Simulation summary

Crystal	Symmetry	Method	Result
Sr2Pt8As	Amm2	r²SCAN	volume-specific absorption cross-section σ_abs/V of a small sphere in H₂O (400–700 nm) 17 μm²/μm³; volume-specific absorption cross-section σ_abs/V of a small sphere in H₂O (700–1350 nm) 4.4 μm²/μm³
TiCl3	C2/c	HSE	max. abs. magnetic moment per Ti atom (within atomic spheres) 0.82 Bohr magnetons
BiScCl6	C2	r2SCAN+rVV10 shifted to the HSE06 gap	static index of refraction (electronic only) 1.94; optical permittivity ε_opt 3.78; refractive index at 589 nm 2.00; birefringence in the long-wavelength limit 0.084; birefringence (λ = 589 nm) 0.097; Abbe number 23
K3Ce(PO4)2	P21/m	r2SCAN+U	average K Bader charge 0.87 e; average Ce Bader charge 2.27 e; average P Bader charge 3.85 e; average O Bader charge -1.57 e
CuI	P4/nmm	r2SCAN+rVV10	E(VB) − E(VB−1) 0.00 eV
CeCuSn	P63mc	r²SCAN	modulus of rigidity (G) 43.4 GPa; Young's modulus (Y) 107 GPa; Poisson's ratio σ 0.24; mass per unit volume 7.53 g/cm^3; bulk modulus B 63.2 GPa; universal anisotropy factor A_U 1.1
Gd3Pd7P4	C2/m	r²SCAN	second-order elastic constant C46 -6.2 GPa
C18H20CuN2O4	P-1	r2SCAN+rVV10	width of the fully spin-polarized energy window below the VBM 0.08 eV; width of the fully spin-polarized energy window above the CBM 0.93 eV
IrNb4Se10	P-1	r2SCAN+rVV10	iridium 5d density of states at the Fermi energy per eV per iridium atom 0.33; niobium 4d density of states at the Fermi energy per eV per niobium atom 0.88; selenium 4p density of states at the Fermi energy per eV per selenium atom 0.13
BaGaAlO4	C2	r²SCAN	bandgap (r2SCAN, SOC not included) 4.30 eV
double half-Heusler Ti2FeNiSb2	I-42d	r²SCAN	modulus of rigidity (G) 80.1 GPa; Young's modulus (Y) 204 GPa; Poisson's ratio σ 0.27; mass per unit volume 7.42 g/cm^3; bulk modulus B 148 GPa; universal anisotropy factor A_U 0.09
VO2	P1	r2SCAN+U	m_e* 4.90 mₑ